Calculations on Be2Zn5S4Se3 [R3m, No. 160] with PBEsol yield a bulk modulus of 76 GPa. Calculations on the lead telluride PbTe [P6_3/mmc, No. 194] with PBEsol yield a bulk modulus of 43 GPa. As measured, PbTe (rock-salt, Fm-3m) has a bulk modulus of 41 GPa. Calculations on Ge [I4/mmm, No. 139] with PBEsol yield a bulk modulus of 73 GPa. In experiments on Ge (diamond, Fd-3m), the bulk modulus is 77.2 GPa (298 K). Calculations on ordered Mg0.5Zn0.5La [P4/mmm, No. 123] with MACE-MPA-0 (machine-learned potential) yield a bulk modulus of 39 GPa. Calculations on the calcium magnesium telluride CaMg3Te4 [Pm-3m, No. 221] with PBEsol yield a bulk modulus of 47 GPa. With PBEsol, we obtain for VCr2SiC4 [P3m1, No. 156] a bulk modulus of 223 GPa. With PET-OMAD-S (machine-learned potential), we obtain for ordered Hg0.25Cd0.75S0.5Se0.5 [R3m, No. 160] a bulk modulus of 55 GPa. Calculations on LiZrPtGa intermetallic [F-43m, No. 216] with PET-OMat-S (machine-learned potential) yield a bulk modulus of 128 GPa. Calculations on ordered PbCdS1.5Se0.5 [R-3m, No. 166] with LDA yield a bulk modulus of 74 GPa. Calculations on SiAsS [P-1, No. 2] with rVV10 yield a bulk modulus of 25 GPa. With PET-OMat-S (machine-learned potential), we obtain for ordered Mg0.5Zn0.5SnAs2 [Pc, No. 7] a bulk modulus of 48 GPa. With PET-OMat-S (machine-learned potential), we obtain for the manganese zinc oxide Mn3ZnO4 [P-43m, No. 215] (remark: not the ground state) a bulk modulus of 109 GPa. With SevenNet-0+D3(BJ) (machine-learned potential), we obtain for Sc4S3O4 [Amm2, No. 38] a bulk modulus of 105 GPa. Calculations on the titanium manganese germanide Ti7MnGe4 [C2/m, No. 12] with PBEsol yield a bulk modulus of 148 GPa. Calculations on TiPt4 [I4/m] with EAM (force field) yield a bulk modulus of 237 GPa. With rigid-ion Morse (force field), we obtain for ordered Mg2Ge0.5Si0.5O4 [P3m1, No. 156] a bulk modulus of 110 GPa. With SevenNet-0 (machine-learned potential), we obtain for the strontium lead fluoride SrPbF6 [Fm-3m, No. 225] a bulk modulus of 36 GPa. With HSE06, we obtain for Ir4Pt2NiRhAl4 [I4mm, No. 107] a bulk modulus of 244 GPa. Calculations on Al3NP2 [P3m1] with PET-OMat-S+D3(BJ) (machine-learned potential) yield a bulk modulus of 101 GPa. Calculations on Ti3Ag5 intermetallic [Amm2, No. 38] with PBEsol yield a bulk modulus of 124 GPa. With PET-OMAD-S (machine-learned potential), we obtain for the potassium iridium telluride KIrTe2 [P-3m1, No. 164] a bulk modulus of 49 GPa. Calculations on the scandium tungsten oxide Sc3WO [Pm-3m, No. 221] with LDA yield a bulk modulus of 146 GPa. Calculations on the magnesium yttrium zirconium carbide MgYZr2C [P4/mmm, No. 123] with PET-OMAD-S (machine-learned potential) yield a bulk modulus of 98 GPa. Calculations on ordered MgTe0.2Se0.8 [Immm, No. 71] with MACE-MPA-0 (machine-learned potential) yield a bulk modulus of 58 GPa.